At the RPBE + harmonic transition-state theory on rescaled r2SCAN geometries and vibrations level, interstitial N (N_i) diffusion in tetragonal TiAl [P4/mmm] (direction of maximum diffusivity, lying in (001), in 1 bar NH3 + 1 bar H2, extrapolated from the dilute limit ignoring compound formation) (remark: not checked against measurements; run without spin, though r2SCAN would give the crystal moments; reaching this path from the most stable site may cost more; beyond the dilute limit, so only a formal value) shows a log10 of the permeability in atoms/(m s) (100 °C) of 12.6, a log10 of the permeability in atoms/(m s) (400 °C) of 17.5 and a log10 of the permeability in atoms/(m s) (800 °C) of 20.0.